Computed values

[r2SCAN with semicore states] a-InGaZnO (In:Ga:Zn = 5:1:6), Zn atom (bonded to 5 O at 2.03 to 2.08 Å) (the higher in coupling of 2 such), no defects, quench #5 (remark: such values missed their lab check; a learned potential made the glass): C_Q (e²qQ/h) of ⁶⁷Zn = 24.6 MHz
[HSE06 on r2SCAN geometries] amorphous indium zinc oxide with an atomic In:Zn ratio of 1:5, Zn atom (with a share of the trapped electrons; neighbours O at 1.93, 1.98 and 2.07 Å; nearest metal Zn at 2.43 Å; 1.5 Å from the defect) at an O vacancy (charge 0; the missing O was bonded to 1 In and 3 Zn; nearest metals Zn at 1.3 Å, Zn at 1.5 Å, Zn at 2.1 Å, In at 2.6 Å and In at 3.4 Å) (remark: such values missed their lab check; a learned potential made the glass; includes a lasting rearrangement of the glass): C_Q (e²qQ/h) of ⁶⁷Zn = -14.4 MHz, quadrupolar asymmetry = 0.82